Calculated properties

When K<sub>2</sub>NaS<sub>2</sub>SbSe<sub>2</sub> (space group Fmm2) is calculated with r2SCAN+rVV10, the theoretical least direct gap is 1.95 eV.
When bismuth silicon oxide (space group I23) (wavelength: 248, thickness: 2000, diameter: 50, bias: 3, gap: HSE06, bands: semilocal, permittivity: 56) is calculated with a photodiode's simulation (drift-diffusion from r2SCAN and HSE06, with an input set by hand) (remark: with an input set by hand), the photodiode bandwidth is 0.77 GHz, the quantum efficiency at 248 nm is 100 %, the bandwidth-efficiency product is 0.77 GHz and the saturation current density is 221.6 A/cm².
When Cu<sub>2</sub>LiS<sub>4</sub>V (space group P222) (temperature: 300) is calculated with r2SCAN meta-GGA, the lattice thermal conductivity along c at 300 K by the Boltzmann equation in r2SCAN is 8.67 W/(m K).
We ran r2SCAN meta-GGA on MoO<sub>6</sub>Sb<sub>2</sub> (space group Aea2) and found that its formation energy is -1.70 eV per atom.
We ran r2SCAN meta-GGA on diplatinum silicide (3 3 1) (space group Fm-3m) and found that its work function is 5.15 eV. In the lab, Pt2Si (I4/mmm) shows a work function of 5.6 eV.
We ran r2SCAN meta-GGA on BiCl<sub>6</sub>Sc (space group R3) and found that its shear modulus is 5 GPa and its Young's modulus is 12 GPa.
When Be<sub>2</sub>C<sub>3</sub>W<sub>2</sub> (space group P6<sub>3</sub>/mmc) is calculated with HSE06 hybrid DFT, the magnetic moment is 0.00 μB per atom.
When AuInSnTe<sub>4</sub> (space group I-4) (temperature: 900, bands: hse06, carriers: electrons, doping: 19) is calculated with perturbation theory (r2SCAN), the electronic permittivity, as AMSET was given it is 12.9.
When CH<sub>3</sub>NH<sub>3</sub>Na<sub>2</sub>InSi(BF<sub>4</sub>)<sub>2</sub>F<sub>6</sub> (space group R3m) is calculated with HSE06 hybrid DFT, the theoretical band gap is 6.07 eV.
We ran r2SCAN+U on NbO<sub>5</sub>V (space group P2<sub>1</sub>/c) (remark: without LO-TO splitting) and found that its highest zone-center phonon is 1040 cm⁻¹.
We ran Boltzmann equation in r2SCAN on Ag2SiP2 (space group I-42d) (temperature: 300) and found that its mean width of the phonons, as a share of their frequency, at 300 K by the Boltzmann equation in r2SCAN is 12.60 %.
When layered LiCoO2 (space group R-3m) is calculated with r2SCAN meta-GGA, the density is 5.12 g/cm³, the energy above competing phases is -52 meV/atom and the cohesive energy is 4.75 eV/atom. Measurements on LiCoO2 (R-3m) find a density of 5.05 g/cm³ (layered rhombohedral).
We ran HSE06 hybrid DFT on Mg<sub>6</sub>O<sub>7</sub>Rb<sub>2</sub> (space group P4<sub>2</sub>/mnm) and found that its theoretical band gap is 3.64 eV.
When AlIrSe<sub>3</sub> (space group R-3) is calculated with r2SCAN+rVV10, the magnetic moment is 0.00 μB per atom.
We ran G0W0 from r2SCAN, with spin-orbit coupling where it matters, averaged at 300 K, over all directions on CdNa<sub>4</sub>P<sub>2</sub> (space group Pmn2<sub>1</sub>) and found that its mean electron mass by G0W0 is 0.15 mₑ.
When the (112) surface of YNi2Si2 (space group I4/mmm) (no spin) is calculated with r2SCAN meta-GGA, the work function is 4.30 eV.
We ran r2SCAN meta-GGA on B<sub>2</sub>O<sub>6</sub>SiSr (10-14) (space group R-3) and found that its ionization energy is 6.60 eV.
When Ba<sub>3</sub>LiSi<sub>3</sub>Zn<sub>2</sub> (space group P-62m) is calculated with r2SCAN+rVV10, the density is 4.32 g/cm³, the energy above competing phases is 53 meV/atom, the cohesive energy is 3.30 eV/atom and the states at Fermi level is 0.32 per eV per atom.
When HfO<sub>6</sub>Sr<sub>2</sub>Ta (0 1 0) (space group P2<sub>1</sub>/c) is calculated with r2SCAN+rVV10, the surface energy is 1.51 J/m².
When Al4Rh2O9 (space group P-3c1) is calculated with HSE06 hybrid DFT, the volume is 9.1 Å³ per atom.
We ran r2SCAN meta-GGA on the (201) surface of V6IrSi (space group Pm-3) and found that its surface energy is 2.97 J/m².
We ran Boltzmann equation in r2SCAN on Ir<sub>2</sub>Pt<sub>8</sub>Se<sub>17</sub>Te<sub>3</sub> (space group Pm) (temperature: 300) and found that its mean lattice thermal conductivity at 300 K by the Boltzmann equation in r2SCAN is 19.04 W/(m K), its lattice thermal conductivity in r2SCAN at 300 K in the worst direction is 1.74 W/(m K), its ratio of the lattice thermal conductivity in r2SCAN at 300 K in the best direction to that in the worst is 22.7, its mean width of the phonons, as a share of their frequency, in r2SCAN at 300 K is 0.3 % and its share of the lattice thermal conductivity that is tunnelling between modes at 300 K by the Boltzmann equation in r2SCAN is 0.91 %.
We ran HSE06 hybrid DFT on Al<sub>3</sub>As<sub>3</sub>MnSeSi<sub>2</sub> (space group R3m) (wavelength: 248) and found that its refractive index at 248 nm on HSE06's bands is 3.30 and its birefringence at 248 nm on HSE06's bands is 0.140.
We ran r2SCAN meta-GGA on rhombohedral mercury titanate (space group R3c) and found that its formation energy is -2.09 eV per atom.
When CaO<sub>2</sub>V (space group R-3m) is calculated with r2SCAN meta-GGA, the largest atomic moment is 2.12 μB, the magnetisation is 0.00 T and the lead of parallel spins over the best other order is -176 meV per magnetic atom.
When La2NiTe6 (space group Amm2) is calculated with r2SCAN meta-GGA, the volume is 29.9 Å³ per atom.
We ran r2SCAN meta-GGA on Mn<sub>2</sub>O<sub>6</sub>Ti (space group P4<sub>2</sub>/mnm) and found that its volume is 9.6 Å³ per atom.
We ran r2SCAN with the coupling to phonons on C<sub>3</sub>Nb<sub>2</sub>Zr (space group P-3m1) and found that its Sommerfeld coefficient γ in r2SCAN, with any correction for spin-orbit coupling is 6.63 mJ/(mol K²).
When PdSiS3 (space group C2/m) is calculated with r2SCAN+rVV10, the formation energy is -0.62 eV per atom.
When IPb<sub>5</sub>Te<sub>4</sub> (1 1 2) (space group I4/m) is calculated with r2SCAN meta-GGA (remark: perhaps lowered by a distortion), the surface energy is 0.14 J/m².
We ran HSE06 hybrid DFT on HoNb<sub>3</sub>O<sub>6</sub> (space group P6<sub>3</sub>22) (remark: 4f levels left out) and found that its theoretical band gap is 2.19 eV.
When MgNbO<sub>3</sub> (space group R3c) is calculated with r2SCAN meta-GGA, the magnetic moment is 0.20 μB per atom.